DFT results

Q: What does B3LYP-D4/C-PCM with no outer waters give for the [Mn(H2PO4)(H2O)5]⁺ cation in water (octahedral, sextet, ligand bound by 1 phosphoryl O, protonated at phosphoryl O ×2; ligand, in any protonation state: phosphate)?
A: The bond length from Mn to the ligand's phosphoryl O is 2.130 Å, the length of the shortest Mn–OH₂ bond is 2.219 angstrom and the longest Mn–OH2 bond length is 2.249 angstrom.